Computed values

orthorhombic tridymite (silica) (C222_1, orthorhombic) was studied in rev-vdW-DF2 (remark: doubtful), where its hole effective mass (harmonic mean over directions) equals 2.458 mₑ. Within DFT (PBEsol), tetragonal RbMg4Bi3 (P4/mmm, tetragonal) is found to have a hole effective mass (harmonic mean over directions) of 0.352 mₑ. Within BEEF-vdW, ZrPt2Se5Te (Cm) is found to have a hole effective mass (harmonic mean over directions) of 0.744 mₑ. Within SG4, PbCd5Se4Te2 (P3m1) is found to have a hole effective mass (harmonic mean over directions) of 0.300 mₑ. Within GLLB-SC, monoclinic C8H12 (C2/c, monoclinic) (at 4 GPa) is found to have a hole effective mass (harmonic mean over directions) of 4.697 mₑ. Within DFT (PBEsol), rhombohedral CdTiCl6 (R-3, rhombohedral) is found to have a hole effective mass (harmonic mean over directions) of 1.247 mₑ, a Hill shear modulus of 16.43 GPa, an E_VRH of 40.84 GPa, an elastic tensor component C11 of 44.35 GPa and an elastic tensor component C12 of 11.11 GPa. Within LDA (VWN), cubic Kr (krypton) (Im-3m, cubic) (remark: doubtful) is found to have a hole effective mass (harmonic mean over directions) of 2.719 mₑ. orthorhombic Sr2GeO4 (strontium orthogermanate) (Fddd, orthorhombic) (-0.8% uniaxial strain along [100]) was studied in r2SCAN meta-GGA (remark: doubtful), where its hole effective mass (harmonic mean over directions) equals 1.839 mₑ. Within DFT (PBEsol), Rb4ZnCdSiSn (Cm) is found to have a hole effective mass (harmonic mean over directions) of 1.044 mₑ. Within DFT (PBEsol), trigonal Cd2Be4Se3Te3 (P3m1, trigonal) is found to have a hole effective mass (harmonic mean over directions) of 0.341 mₑ, a Hill shear modulus of 27.65 GPa, an E_VRH of 71.41 GPa, an elastic tensor component C11 of 91.57 GPa and an elastic tensor component C12 of 34.55 GPa. rhombohedral LiBiO3 (lithium bismuthate) (R3c, rhombohedral) (on the lattice of LiNbO3) was studied in DFT (PBEsol), where its hole effective mass (harmonic mean over directions) equals 1.702 mₑ. Within DFT (PBEsol), hexagonal CsIBr2 (cesium dibromoiodide) (P6_3/mmc, hexagonal) is found to have a hole effective mass (harmonic mean over directions) of 1.805 mₑ, an elastic tensor component C11 of 8.27 GPa, an elastic tensor component C12 of 6.27 GPa, an elastic tensor component C13 of 5.83 GPa and an elastic tensor component C33 of 10.01 GPa.